Computed values

A neutral vacant O site (site 3 of 3) in Ruddlesden-Popper Sr₃Mn₂O₇ (48-atom supercell, referenced to the pure elements) was studied in r2SCAN (remark: not the ground state), where its defect formation enthalpy ΔH_f equals 2.29 eV.
Within r2SCAN+rVV10, neutral W on the Te site in W₂Se₃Te (space group P6̄m2, #187) (48-atom supercell, referenced to the pure elements) is found to have a defect formation enthalpy ΔH_f of 4.61 eV.
Within PET-OMAD-S (machine-learned potential), a neutral vacant Y site in Y₃PdZn₃Si₂ (space group P31m, #157) (27-atom supercell, referenced to the pure elements) is found to have a defect formation enthalpy ΔH_f of 3.66 eV.
Within r2SCAN+SOC, a neutral vacant Ir site in IrIn₃ (space group Cmcm, #63) (24-site supercell, μ_In at the In-rich limit) is found to have a defect formation enthalpy ΔH_f of 0.13 eV.
Within optB88-vdW, a neutral vacant Ga site in GaAl₃PSb₃ (space group R3m, #160) (32-atom supercell, referenced to the pure elements) (remark: doubtful: it includes the strain energy of another functional's geometry) is found to have a defect formation enthalpy ΔH_f of 2.91 eV.
Within r2SCAN, a neutral Cl vacancy in a sheet of CoCl3 (32-atom cell, Cl-rich) is found to have a defect formation enthalpy ΔH_f of 3.87 eV.
A neutral H interstitial in InGa₇Te₂Se₆ (space group P3m1, #156) (48-atom supercell, referenced to the pure elements) was studied in SCAN+rVV10 (remark: doubtful: it includes the strain energy of another functional's geometry), where its defect formation enthalpy ΔH_f equals 1.78 eV.
Neutral Na on the Rb site in Rb₂NaAsF₆ (space group Fm3̄m, #225) (40-atom supercell, referenced to the pure elements) was studied in MS1 (remark: doubtful: it includes the strain energy of another functional's geometry), where its defect formation enthalpy ΔH_f equals 0.69 eV.
A neutral vacant O site (next to 1 W) in Sr₂WAgO₆ (space group C2/m, #12) (30-atom supercell, referenced to the pure elements) was studied in PBEsol, where its defect formation enthalpy ΔH_f equals 1.50 eV.
Within HSE06, a neutral vacant As site (site 1 of 3) in In₄Al₂P₃As₃ (space group Pmm2, #25) (24-atom supercell, referenced to the pure elements) (remark: doubtful: it includes the strain energy of another functional's geometry) is found to have a defect formation enthalpy ΔH_f of 3.62 eV.
Within rVV10, a neutral vacant Se site (site 2 of 3) in TaWSSe₃ (space group P6̄m2, #187) (36-atom supercell, referenced to the pure elements) is found to have a defect formation enthalpy ΔH_f of 2.26 eV.
Within r2SCAN, a neutral vacant Ti site in LiTiP₂O₇ (space group P2₁, #4) (44-atom supercell, referenced to the pure elements) (remark: doubtful: a label or description may not fit the structure that was computed) is found to have a defect formation enthalpy ΔH_f of 5.07 eV.
A neutral vacant Ga site (site 2 of 7) in InGa₇TeSe₇ (space group P3m1, #156) (48-atom supercell, referenced to the pure elements) was studied in MACE-MPA-0+D3(BJ) (machine-learned potential), where its defect formation enthalpy ΔH_f equals 2.08 eV.
A neutral vacant Bi site in CsBiO₂ (space group C2/c, #15) (32-atom supercell, referenced to the pure elements) was studied in SOGGA11 (remark: doubtful: it includes the strain energy of another functional's geometry), where its defect formation enthalpy ΔH_f equals 2.86 eV.
Within PBEsol, a neutral vacant Se site (6-fold site) in Ca₆YSe₈ (space group Fm3̄m, #225) (30-atom supercell, referenced to the pure elements) is found to have a defect formation enthalpy ΔH_f of 1.70 eV.
A neutral vacant P site (site 3 of 8) in In₂Ga₅AlP₈ (space group P3m1, #156) (48-atom supercell, referenced to the pure elements) was studied in r2SCAN+D4 (remark: doubtful: it includes the strain energy of another functional's geometry), where its defect formation enthalpy ΔH_f equals 2.15 eV.
A neutral vacant Se site (next to 5 Pb and 1 Sn) in Pb₃SnSe₄ (space group I4/mmm, #139) (32-atom supercell, referenced to the pure elements) was studied in HSE06, where its defect formation enthalpy ΔH_f equals 2.35 eV.
Within PET-OMat-S+D3(BJ) (machine-learned potential), a neutral vacant S site (site 5 of 9) in TiSn₄S₉Se (space group P1, #1) (30-atom supercell, referenced to the pure elements) is found to have a defect formation enthalpy ΔH_f of 1.99 eV.
Within LDA, a neutral vacant Al site (site 2 of 3) in Y₂IrPt₃Al₄ (space group P4̄m2, #115) (40-atom supercell, referenced to the pure elements) (remark: doubtful: it includes the strain energy of another functional's geometry) is found to have a defect formation enthalpy ΔH_f of 2.86 eV.
Within r2SCAN, neutral C on the Cr site (site 2 of 2) in MoCrC₂ (space group P3̄m1, #164) (32-atom supercell, referenced to the pure elements) is found to have a defect formation enthalpy ΔH_f of 5.85 eV.
A neutral vacant Fe site in ZrFe₄P₂ (space group P4₂/mnm, #136) (28-atom supercell, referenced to the pure elements) was studied in PBEsol, where its defect formation enthalpy ΔH_f equals 1.60 eV.
A neutral vacant Ge site (site 2 of 3) in Ba₂MgAl₃Ge₄ (space group P4̄m2, #115) (30-atom supercell, referenced to the pure elements) was studied in HSE06 (remark: doubtful: it includes the strain energy of another functional's geometry), where its defect formation enthalpy ΔH_f equals 0.64 eV.
Within r2SCAN, a neutral Bi interstitial in CaSn₂Bi₂ (space group Cmcm, #63) (30-atom supercell, referenced to the pure elements) is found to have a defect formation enthalpy ΔH_f of 0.65 eV.
A neutral vacant O site (site 2 of 4) in LiFeSiO₄ (space group Pc, #7) (28-atom supercell, referenced to the pure elements) was studied in r2SCAN+rVV10 (remark: doubtful: it includes the strain energy of another functional's geometry), where its defect formation enthalpy ΔH_f equals 5.46 eV.